{"formula": "bare Mo(110) surface", "case": "reaction [C5H13O2Si]* + Ru(tmm)(CO)3 → [C5H13O2Si]Ru(tmm)(CO)2* + CO (Ru(tmm)(CO)3 = tricarbonyl(trimethylenemethane)ruthenium) at a full inhibitor layer of trimethoxy(propyl)silane (bound by Si(nPr)(OMe)3 → SiC5H13O2* + CH2O* + ½ H2; 2.0 per nm²), supercell area 1.54 nm², p_gas = 10 Pa", "xc": "transition-state theory on optB88-vdW//r²SCAN+rVV10", "remark": "not checked against measurements; from a constrained structure, not a true saddle; with estimated vibrations", "log10 of the rate constant of the reaction from the adsorbed state in s⁻¹ (250 °C)": -7.8}
{"formula": "TiN(111) with a full layer of O in the places of the next N, and H on one O in three, carrying the product of O-H* + MoO2Br2 → O-MoO2Br* + HBr", "case": "H2 adsorbed, surface cell area 0.93 nm²", "xc": "r²SCAN+rVV10", "remark": "the reference surface relaxed to a lower form", "change in the cell's dipole moment on adsorption (positive if its positive end points outward) [e Å]": -0.02, "change in work function on adsorption [eV]": 0.03, "zero-point correction to the adsorption energy [eV]": 0.04, "harmonic entropy of adsorption (250 °C, 1 bar) [J/(mol K)]": -58}
{"formula": "amorphous HfO2 with 6.7 OH per nm²", "case": "reaction MoOCl4 → MoOCl4* (in which the surface's O-H bond parts), 1.19 nm² cell", "xc": "r²SCAN+rVV10", "remark": "this method missed its lab check on barriers; a structure isn't fully relaxed; includes a rearrangement of the surface; its electronic state is in doubt; one patch of a glass that a learned potential made; other bonds change too", "activation barrier (from the adsorbed state) [eV]": 1.89}
{"formula": "amorphous SiO2 with 4.1 OH per nm²", "case": "reaction O-[C3H9Si]* + Ru(acac)2(CO)2 → O-Ru(acac)(CO)2* + [C3H9Si]acac (Ru(acac)2(CO)2 = bis(acetylacetonato)dicarbonylruthenium) at a full inhibitor layer of (dimethylamino)trimethylsilane (bound by SiMe3(NMe2) + H* → SiC3H9* + C2H7N; 2.8 per nm²), less one molecule per cell,, 1.45 nm² cell, gas at 10 Pa", "xc": "transition-state theory on rev-vdW-DF2//r²SCAN+rVV10", "remark": "not checked against measurements; a higher saddle may lie on the way; crowded by its periodic images; one patch of a glass that a learned potential made; the slab has a lower form; with estimated vibrations", "log10 of the rate constant of the reaction from the adsorbed state in s⁻¹ (250 °C)": -19.0}
{"formula": "bare Cu(111)", "case": "reaction [C2H3O2]* + HfCp2Me2 → Me* + [C2H3O2]Hf(C5H5)2Me* (HfCp2Me2 = bis(cyclopentadienyl)dimethylhafnium) at a full inhibitor layer of acetic acid (bound by AcOH → C2H3O2* + ½ H2; 6.7 per nm²), 1.48 nm² cell, gas at 10 Pa", "xc": "transition-state theory on r²SCAN+rVV10", "remark": "not checked against measurements; a product has no bond to the surface, and might desorb; with estimated vibrations", "log10 of the net rate per site in s⁻¹, ignoring competing reactions (150 °C)": -19.1, "log10 of the net rate per site in s⁻¹, ignoring competing reactions (250 °C)": -15.9, "log10 of the net rate per site in s⁻¹, ignoring competing reactions (350 °C)": -13.6}
{"formula": "a-Si3N4 with 4.3 NH2/nm² and 4.3 NH/nm²", "case": "reaction [C6H5O]* + Ru(tmm)(CO)3 → [C6H5O]Ru(tmm)(CO)2* + CO (Ru(tmm)(CO)3 = tricarbonyl(trimethylenemethane)ruthenium) at a full inhibitor layer of phenol (bound by phenol → C6H5O* + H*; 1.7 per nm²), surface cell area 1.16 nm²", "xc": "rev-vdW-DF2//r²SCAN+rVV10", "remark": "not checked against measurements; a product has no bond to the surface, and might desorb; its edge-sharing tetrahedra may be unusually reactive; one patch of a glass that a learned potential made; the slab has a lower form", "reaction energy (from the separated reactants to the adsorbed products) [eV]": 1.07, "reaction energy (from the separated reactants to the separated products) [eV]": 1.25}
{"formula": "bare W(110)", "case": "reaction MoOF4 → MoOF3* + F* at a full inhibitor layer of butanethiol (bound by BuSH → C4H9S* + ½ H2; 6.1 per nm²), 1.48 nm² cell, gas at 10 Pa", "xc": "transition-state theory on rev-vdW-DF2//r²SCAN+rVV10", "remark": "not checked against measurements; from a constrained structure, not a true saddle; the adsorbed precursor is ionized, so this holds only at about one per cell; the top may be a constrained point on the way into the layer; with estimated vibrations", "log10 of the net rate per site in s⁻¹, ignoring competing reactions (250 °C)": -11.0, "log10 of the net rate per site in s⁻¹, ignoring competing reactions (400 °C)": -8.6, "log10 of the net rate per site in s⁻¹, ignoring competing reactions (550 °C)": -6.9}
{"formula": "silicon (100)-(2×1) surface in which every dimer carries one OH group and one hydrogen atom (OH always on the same side of the row)", "case": "reaction O-H* + Hf(MeCp)2Me(OMe) → O-Hf(MeCp)2Me* + MeOH (Hf(MeCp)2Me(OMe) = methoxo(methyl)bis(methylcyclopentadienyl)hafnium), supercell area 1.18 nm², p_gas = 10 Pa", "xc": "transition-state theory on rev-vdW-DF2//r²SCAN+rVV10", "remark": "this method missed its lab check on sticking probabilities", "log10 of the net rate per site in s⁻¹, ignoring competing reactions (150 °C)": 0.9, "log10 of the net rate per site in s⁻¹, ignoring competing reactions (250 °C)": -0.2, "log10 of the net rate per site in s⁻¹, ignoring competing reactions (350 °C)": -0.9, "log10 of the net rate per site in s⁻¹, ignoring competing reactions (450 °C)": -1.4}
{"formula": "clean, unfunctionalized surface of amorphous Al2O3", "case": "reaction [C6H5N]H* + Ru(EtCp)2 → [C6H5N]Ru(EtCp)* + EtCpH (Ru(EtCp)2 = bis(ethylcyclopentadienyl)ruthenium) at a full inhibitor layer of aniline (bound by aniline → C6H6N* + H*; 2.7 per nm²), surface cell area 1.11 nm²", "xc": "ωB97M-V//r²SCAN+rVV10", "remark": "not checked against measurements; one patch of a glass that a learned potential made", "reaction energy (from the separated reactants to the adsorbed products) [eV]": 1.32}
{"formula": "amorphous MoO3 slab with a surface OH density of 4.1 per nm², modeling the native oxide on molybdenum", "case": "HfCl4 adsorbed on a full inhibitor layer of bis(dimethylamino)dimethylsilane (bound by SiMe2(NMe2)2 + H* → SiC4H12N* + C2H7N; 2.0 per nm²), less one molecule per cell,, surface cell area 1.46 nm²", "xc": "transition-state theory on HSE06-D3(BJ)//r²SCAN+rVV10", "remark": "not checked against measurements; one patch of a glass that a learned potential made; with estimated vibrations", "Arrhenius activation energy of molecular desorption (250 °C) [eV]": 1.19, "log10 of the rate constant of molecular desorption in s⁻¹ (150 °C)": 3.6, "log10 of the rate constant of molecular desorption in s⁻¹ (250 °C)": 6.4, "log10 of the rate constant of molecular desorption in s⁻¹ (350 °C)": 8.2}
{"formula": "bare Ru(0001) surface", "case": "reaction [C4H9Si]H* + Ru(EtCp)2 → [C4H9Si]Ru(EtCp)* + EtCpH (Ru(EtCp)2 = bis(ethylcyclopentadienyl)ruthenium) at a full inhibitor layer of butylsilane (bound by SiH3(nBu) → SiC4H10* + H2; 6.3 per nm²), surface cell area 1.57 nm²", "xc": "optB88-vdW//r²SCAN+rVV10", "remark": "not checked against measurements; from a constrained structure, not a true saddle; the reference layer relaxed to a lower form", "transition-state energy (relative to the separated reactants) [eV]": 10.34, "activation barrier (from the adsorbed state) [eV]": 11.25}
{"formula": "OH-covered wurtzite CoO(0001) (5.7 bridging OH/nm²) as a model for the native oxide on Co", "case": "reaction O-[C6H11]* + MoCl5 → O-MoCl4* + [C6H11]Cl* at a full inhibitor layer of 3-hexyne (bound by hexyne + H* → C6H11*; 2.8 per nm²), less one molecule per cell,, supercell area 1.40 nm², p_gas = 10 Pa", "xc": "transition-state theory on r²SCAN+rVV10", "remark": "not checked against measurements; an unconfirmed saddle; its electronic state is in doubt; other bonds change too; with estimated vibrations", "log10 of the net rate per site in s⁻¹, ignoring competing reactions (250 °C)": -13.2, "log10 of the net rate per site in s⁻¹, ignoring competing reactions (400 °C)": -7.3, "log10 of the net rate per site in s⁻¹, ignoring competing reactions (550 °C)": -3.6}
{"formula": "model native oxide of W: a-WO3, 4.1 OH nm⁻²", "case": "reaction O-H* + Mo(NMe2)4 → O-Mo(NMe2)3* + HNMe2 (Mo(NMe2)4 = tetrakis(dimethylamido)molybdenum), surface cell area 1.46 nm²", "xc": "r²SCAN+rVV10", "remark": "one patch of a glass that a learned potential made", "Bader charge of the reacting H atom at the transition state [e]": 0.62, "Bader charge of the reacting Mo atom at the transition state [e]": 2.18, "Bader charge of the reacting N atom at the transition state [e]": -1.17}
{"formula": "OH-terminated amorphous InGaZnO4 (6.9 OH nm⁻²)", "case": "reaction MoF6 → MoF5* + F* (with one of the surface's O pulled off it and onto the Mo), supercell area 1.16 nm², p_gas = 10 Pa", "xc": "transition-state theory on r²SCAN+rVV10", "remark": "this method missed its lab check on sticking probabilities; a lower, reacted state exists; an approximate top, which may be no true saddle; includes a rearrangement of the surface; one patch of a glass that a learned potential made; other bonds change too; the saddle covers only part of the step; the saddle may be that of another motion; the slab has a lower form; with estimated vibrations", "Arrhenius activation energy of the reaction from the adsorbed state (250 °C) [eV]": 0.16, "log10 of the prefactor of the reaction from the adsorbed state in s⁻¹ (250 °C)": 13.4, "log10 of the rate constant of the reaction from the adsorbed state in s⁻¹ (250 °C)": 11.8, "log10 of the forward rate per site in s⁻¹, ignoring the reverse reaction (250 °C)": 4.2}
{"formula": "hydroxylated hexagonal La2O3(0001) (10.0 OH/nm²)", "case": "reaction [C6H6N]* + MoCl5 → Cl* + [C6H6N]MoCl4 at a full inhibitor layer of aniline (bound by aniline + OH* → C6H6N* + H2O; 3.3 per nm²), supercell area 1.20 nm², p_gas = 10 Pa", "xc": "transition-state theory on optB88-vdW//r²SCAN+rVV10", "remark": "not checked against measurements; other bonds change too; the slab has a lower form; the surface has many forms, and lower ones may exist; with estimated vibrations", "Arrhenius activation energy of desorption of the gaseous product (400 °C) [eV]": 1.27, "log10 of the rate constant of desorption of the gaseous product in s⁻¹ (400 °C)": 10.3}
{"formula": "disordered RuO2 layer on Ru(0001), with 3.8 OH per nm² (a model of ruthenium's native oxide)", "case": "reaction Ru(EtCp)2 → C14H17Ru* + H* (by C-H scission, and then H2O leaves to the gas; Ru(EtCp)2 = bis(ethylcyclopentadienyl)ruthenium) at a full inhibitor layer of pyridine (bound by pyridine → pyridine*; 1.9 per nm²), supercell area 1.57 nm², p_gas = 10 Pa", "xc": "transition-state theory on r²SCAN+rVV10", "remark": "not checked against measurements; one patch of a glass that a learned potential made; the reference layer relaxed to a lower form; with estimated vibrations", "log10 of the net rate per site in s⁻¹, ignoring competing reactions (150 °C)": -3.6, "log10 of the net rate per site in s⁻¹, ignoring competing reactions (250 °C)": -3.1, "log10 of the net rate per site in s⁻¹, ignoring competing reactions (350 °C)": -2.8}
{"formula": "TiC(100) (clean surface)", "case": "reaction MoOCl4 → MoCl4* + O*, surface cell area 1.21 nm²", "xc": "RPBE//r²SCAN+rVV10", "remark": "r2SCAN+rVV10 missed its lab check on barriers", "activation barrier (from the adsorbed state) [eV]": 1.78, "transition-state energy (relative to the separated reactants) [eV]": 0.15}
{"formula": "bare c-TaN(100) (distorted)", "case": "aniline adsorbed, surface cell area 1.54 nm²", "xc": "r²SCAN+rVV10", "remark": "a structure isn't fully relaxed; the ideal slab's distortion is peculiar to this cell", "shortest distance from the molecule's C to the surface's Ta [Å]": 2.34, "elongation of the molecule's most stretched C-C bond on adsorption [%]": 11, "net Bader charge of the adsorbed molecule [e]": -0.93}
{"formula": "Si0.5Ge0.5(100)-(2×1), with one H on each dimer atom", "case": "reaction Si-H* + Si3H8 → Si-SiH(SiH3)2* + H2, 1.22 nm² cell, gas at 10 Pa", "xc": "transition-state theory on HSE06-D3(BJ)//r²SCAN+rVV10", "remark": "r2SCAN+rVV10 missed its lab check on sticking probabilities; one random arrangement of the alloy; with estimated vibrations", "log10 of the net rate per site in s⁻¹, ignoring competing reactions (150 °C)": -17.4, "log10 of the net rate per site in s⁻¹, ignoring competing reactions (250 °C)": -14.0, "log10 of the net rate per site in s⁻¹, ignoring competing reactions (350 °C)": -11.7, "log10 of the net rate per site in s⁻¹, ignoring competing reactions (450 °C)": -10.0}